orthorhombic lead bromide (No. 64), sheet, 2L by r²SCAN+rVV10 → ionization energy 7.19 eV
monoclinic BiSbTe3 (No. 11), sheet, 1 monolayer by HSE06@PBE → ionization energy 5.29 eV
monoclinic ordered In0.5Ga0.5AlO3 (No. 8), substitutional tin impurity at the indium site, site fraction 1/4 by DFT (PBEsol) → a-axis lattice constant 12.37 angstrom, b-axis length 3.074 angstrom, unit cell dimension c 5.911 angstrom, average distance from the impurity site to the 6 nearest atoms 2.101 angstrom, ΔV_atom/V_atom 0.935 %
trigonal NbTi2Mn3P6 (No. 162) by DFT (PBE) → density of states within about 0.4 eV of the Fermi energy 0.690 states/eV per atom, spin polarization ratio near the Fermi energy -18.98 %, maximum spin magnetic moment on a single atom 2.369 μ_B, ΔH_mix relative to MnTiP2 (P-3m1) and MnNbP2 (P-3m1) 4.962 meV per atom